First-principles data

Formula & Symmetry & Case & Functional & Remark & Formation energy [eV] \\
\hline
WRh5 & P-62m & neutral W-on-Rh antisite (next to 10 Rh and 2 W), 36-atom cell, Rh-rich & HSE06 & doubtful: it includes the strain energy of another functional's geometry & 0.8 \\
Ge3 Si1 & P$\bar{1}$, triclinic & neutral vacant Ge site (Va$_{Ge}$) (site 3 of 6), 32-site supercell, μ_Si at the Si-rich limit & MACE-MPA-0 (machine-learned potential) & - & 1.8 \\
Ag5 Al3 & Cm, monoclinic & neutral vacant Ag site (Va$_{Ag}$) (site 1 of 4), 32-site supercell, μ_Ag at the Ag-rich limit & PET-OMAD-S (machine-learned potential) & - & 0.7 \\
Ba5Pt2In & Fmmm & neutral Ba vacancy (14-fold site), 32-atom cell, from the pure elements & rMS-RPBEl & doubtful: it includes the strain energy of another functional's geometry & 0.2 \\
ScBiS2 & P1 & neutral H interstitial, 32-atom cell, from the pure elements & r2SCAN+SOC & doubtful: it includes the strain energy of another functional's geometry & 0.0 \\
Y5Co2Cu & Fmmm & neutral B interstitial, 32-atom cell, from the pure elements & r2SCAN & - & 0.1 \\
Al1 Nb1 O4 & F$\bar{4}$3m, cubic & neutral vacant Al site (Va$_{Al}$), 24-atom host supercell, chemical potentials taken from the elemental phases & PBEsol & - & 14.6 \\
Cr3 V1 & P4/mmm, tetragonal & neutral vacant Cr site (Va$_{Cr}$) (next to 8 Cr), 32-site supercell, μ_Cr at the Cr-rich limit & HSE06 & doubtful: it includes the strain energy of another functional's geometry & 3.5 \\
Al1 La1 O8 Ta2 & Cm, monoclinic & neutral vacant O site (Va$_{O}$) (site 4 of 8), 48-atom host supercell, chemical potentials taken from the elemental phases & PBEsol & - & 6.8 \\
Ca3 Mg1 O4 & P4/mmm, tetragonal & neutral Mg on the Ca site (Mg$_{Ca}$) (site 2 of 2), 32-atom host supercell, chemical potentials taken from the elemental phases & MACE-MPA-0 (machine-learned potential) & - & 0.8 \\
Sc4 Si3 & I$\bar{4}$3d, cubic & neutral B at an interstitial site (B$_{i}$), 28-site supercell, μ_Si at the Si-rich limit & r2SCAN & - & 1.0 \\
Hf4SiN3 & P63/mmc & neutral Hf vacancy (6-fold site), 48-atom cell, from the pure elements & HSE06 & doubtful: it includes the strain energy of another functional's geometry & 1.7 \\
Bi1 Si2 Sr5 & I4/mcm, tetragonal & neutral vacant Bi site (Va$_{Bi}$), 32-atom host supercell, chemical potentials taken from the elemental phases & r2SCAN & - & 3.6 \\
Ge3 Lu5 O1 & P6$_3$/mcm, hexagonal & neutral vacant O site (Va$_{O}$), 36-atom host supercell, chemical potentials taken from the elemental phases & HSE06 & doubtful: it includes the strain energy of another functional's geometry & 5.7 \\
Ag1 F4 Pd1 & P2$_1$/c, monoclinic & neutral Pd self-interstitial (Pd$_{i}$), 24-atom host supercell, chemical potentials taken from the elemental phases & PBEsol & - & 1.8 \\
NaGaGeO4 & I-4 & neutral F interstitial, 35-atom cell, from the pure elements & LDA & doubtful: it includes the strain energy of another functional's geometry & -0.4 \\
Cr1 F6 Ga1 In1 & C2, monoclinic & neutral H at an interstitial site (H$_{i}$), 27-atom host supercell, chemical potentials taken from the elemental phases & r2SCAN+rVV10 & doubtful: it includes the strain energy of another functional's geometry & 0.2 \\
LaSnSe & I4/mmm & neutral Se-on-Sn antisite, 30-atom cell, from the pure elements & PBEsol & doubtful & -1.2 \\
Cd1 O3 Zn2 & Pm, monoclinic & neutral vacant Cd site (Va$_{Cd}$) (site 1 of 2), 24-atom host supercell, chemical potentials taken from the elemental phases & HSE06 & doubtful: it includes the strain energy of another functional's geometry & 5.4 \\
Cu3 O4 Sr1 & Pm$\bar{3}$n, cubic & neutral F at an interstitial site (F$_{i}$), 32-atom host supercell, chemical potentials taken from the elemental phases & PBEsol & - & -0.3 \\
LaCuPdSb2 & P4/nmm & neutral Cu-on-Sb antisite (4-fold site), 40-atom cell, from the pure elements & PBEsol & - & 0.4 \\
Au3 Ba2 Pd1 Zn4 & P$\bar{4}$m2, tetragonal & neutral Au on the Zn site (Au$_{Zn}$) (site 3 of 3), 30-atom host supercell, chemical potentials taken from the elemental phases & PBEsol & - & 0.0 \\
Bi1 La4 Te7 & P$\bar{4}$m2, tetragonal & neutral Bi on the Te site (Bi$_{Te}$) (site 4 of 5), 24-atom host supercell, chemical potentials taken from the elemental phases & N12 & doubtful: it includes the strain energy of another functional's geometry & 1.8 \\
Ag2 In1 & P$\bar{6}$m2, hexagonal & neutral vacant In site (Va$_{In}$) (site 3 of 3), 48-site supercell, μ_Ag at the Ag-rich limit & LDA & doubtful: it includes the strain energy of another functional's geometry & 1.2 \\